Calculated properties

## bare (111)-oriented rhodium surface, surface Rh atom (bonded to 9 Rh, and to C of the adsorbate; 0.1 Å above the adsorbate-free surface's top heavy atom; one of 3 alike) beside intact adsorbed CO, coverage 1.01 per nm²
RPBE ΔSCF on r²SCAN+rVV10 geometries results
Rh 3d5/2 core-level binding energy relative to E$_{F}$ (calibrated against one experimental peak): 306.88 eV
Rh 3d5/2 BE shift from the substrate signal: -0.34 eV